Simulation summary

Calculations on Li₂SrP₂ [I4/mmm] with LAK yield a net moment of 0.0 μB/atom. With r2SCAN, we obtain for MnRu₃Ge₈ [P4/mmm] a net moment of 0.0 μB/atom. Calculations on MgHg₂Se₃ [Imm2] with r²SCAN+rVV10 yield a net moment of 0.0 μB/atom. With r2SCAN, we obtain for La2Mn3Cu9As7 [P-6] (remark: the magnetic order is undecided) a net moment of 0.2 μB/atom. With r2SCAN, we obtain for CrB-type VB [Cmcm] a net moment of 0.0 μB/atom. With r²SCAN+rVV10, we obtain for HgBiAs [C2/m] a net moment of 0.0 μB/atom. Calculations on Rb2Cu9CdV6O26 [Pm] with r²SCAN+U (remark: the magnetic order is undecided) yield a net moment of 0.0 μB/atom. Calculations on Ba₂Ir₃O₈ [P1̄] with r2SCAN yield a net moment of 0.2 μB/atom. Calculations on LiBiCl4 [Cmmm] with r²SCAN+rVV10 yield a net moment of 0.0 μB/atom. With r2SCAN, we obtain for Ca₃ZrSi₂O₉ [P2₁/c] a net moment of 0.0 μB/atom. Calculations on CdPuO₄ [Cmmm] with r2SCAN yield a net moment of 0.0 μB/atom. With r2SCAN, we obtain for Ba₂CaSeO₆ [Fm3̄m] a net moment of 0.0 μB/atom. With r2SCAN, we obtain for La₅Ag₃ [P4/mmm] (remark: the magnetic order is undecided) a net moment of 0.0 μB/atom. Calculations on Cs3AuSn4 [Pmmn] with r2SCAN yield a net moment of 0.0 μB/atom. Calculations on Sr3OTe2 [C2/c] with r2SCAN yield a net moment of 0.0 μB/atom. With r2SCAN, we obtain for chalcopyrite AgGaTe₂ a net moment of 0.0 μB/atom. Calculations on ordered Ge₀.₅Si₀.₅S₂ [I4̄] with r2SCAN yield a net moment of 0.0 μB/atom. Calculations on Li₄Ni₃Ti₃Sb₂O₁₆ [Cm] with r²SCAN+U yield a net moment of 0.0 μB/atom. With r2SCAN, we obtain for BaGdPd₂P₂ [P6₃/mmc] (remark: the magnetic order is undecided) a net moment of 0.0 μB/atom. With r2SCAN, we obtain for Zr₂CoCuSn₂ [I4̄2d] a net moment of 0.0 μB/atom. Calculations on LiCa₃OsO₆ [R3̄c] with r2SCAN yield a net moment of 0.0 μB/atom. With r2SCAN, we obtain for IrO₃ [R3̄c] a net moment of 0.0 μB/atom. With r2SCAN, we obtain for CuAl2AsSe2 [I-4m2] a net moment of 0.0 μB/atom. Calculations on Cu₃Ga [P6₃/mmc] with r2SCAN yield a net moment of 0.0 μB/atom.